C13H13F3O2 (P-1) was studied in r2SCAN+rVV10, where its shear modulus μ equals 6.4 GPa, its Young modulus equals 16.4 GPa, its Poisson's coefficient ν equals 0.28, its density equals 1.56 g/cm³, its bulk modulus (K) equals 12.0 GPa and its universal anisotropy factor AU equals 1.7.
Within DFT-HSE06, KO12Se2V3 (P6_3) is found to have a computed direct gap Eg^dir of 4.15 eV and a computed band gap including spin-orbit coupling of 4.08 eV.
Within DFT-r2SCAN, CmBS3 (Pna21) is found to have a largest sphere-integrated spin magnetic moment of 6.75 μB, a mean spin splitting ⟨ΔEs⟩ of the filled bands (topmost 1 eV) of 0.016 eV, an average spin splitting in the lowest 1 eV of unoccupied states of 0.009 eV and a total energy of the lowest non-AM ordering minus that of the lowest AM ordering of 0.1 meV per magnetic atom.
C12H12AlCl2N (P2_1) was studied in r2SCAN+rVV10, where its second-order elastic constant C46 equals -0.8 GPa.
Cs5CoO2Te (P4/mmm) was studied in r2SCAN+rVV10, where its main component Vzz of the EFG tensor at Co equals 1.92 ×10²¹ V/m², its EFG asymmetry parameter η at the Co site equals 0.00, its abs(CQ) for Co equals 19.5 MHz, its highest zero-field quadrupole resonance frequency of the Co nuclei equals 4.18 MHz, its main component Vzz of the EFG tensor at O equals 0.85 ×10²¹ V/m² and its EFG asymmetry parameter η at the O site equals 0.00.
Within DFT-r2SCAN, simple cubic barium bismuthate is found to have a reflectance trough wavelength of 630 nm and a reflectivity at the dip of 0.0 %.
KZnAuSe2 (Cmme) was studied in r2SCAN+rVV10, where its K 3p PDOS per atom integrated over occupied states equals 6.0, its normalized first moment of the occupied K 3p projected density of states about the VBM equals -14.72 eV, its Zn 3d PDOS per atom integrated over occupied states equals 10, its normalized first moment of the occupied Zn 3d projected density of states about the VBM equals -7.13 eV, its Au 5d PDOS per atom integrated over occupied states equals 9.6 and its normalized first moment of the occupied Au 5d projected density of states about the VBM equals -3.64 eV.
Within DFT-r2SCAN, Au6Sn2Sr (P4/mmm) is found to have a plasma frequency of 4.92 eV, an rms Fermi velocity ⟨v_F²⟩^(1/2) of 8.63 ×10⁵ m/s, a ρ·λ of 18.2 ×10⁻¹⁶ Ω m², a smallest intraband plasma frequency of 4.35 eV, an ωp,max of 5.17 eV and a resistivity × MFP along the best axis of 16.6 ×10⁻¹⁶ Ω m².
Within DFT-r2SCAN, MnRh3Zn3 (R-3m) is found to have a Mn 3d PDOS per atom integrated over occupied states of 5.4, a mean energy of the filled manganese 3d states measured from the Fermi level of -3.04 eV, a Rh 4d PDOS per atom integrated over occupied states of 8.7, a mean energy of the filled rhodium 4d states measured from the Fermi level of -2.18 eV, a Zn 3d PDOS per atom integrated over occupied states of 10 and a mean energy of the filled zinc 3d states measured from the Fermi level of -6.83 eV.
Within r2SCAN+U+rVV10 shifted to the HSE06 gap, MgCo(OH)2Cl2 (P3m1) is found to have a direct absorption onset at α = 1 μm⁻¹ of 4.79 eV, a computed absorption threshold measured from the band-gap energy of 0.22 eV, a direct absorption onset at α = 10 μm⁻¹ of 5.52 eV, a linear absorption coefficient (direct transitions, 589 nm) of 0.00 per μm and a theoretical maximum power conversion efficiency of a 0.5 μm thick solar cell from direct absorption of 0.0 %.
Within DFT-r2SCAN, TlPdTeO6 (P-31c) is found to have a formation energy of -0.80 eV per atom.
PS3Sc6 (P2_1/m) was studied in DFT-r2SCAN, where its Sc 3d PDOS per atom integrated over occupied states equals 2.0, its mean energy of the filled scandium 3d states measured from the Fermi level equals -2.26 eV, its P 3p PDOS per atom integrated over occupied states equals 4.1, its mean energy of the filled phosphorus 3p states measured from the Fermi level equals -3.53 eV, its S 3p PDOS per atom integrated over occupied states equals 4.7 and its mean energy of the filled sulfur 3p states measured from the Fermi level equals -5.39 eV.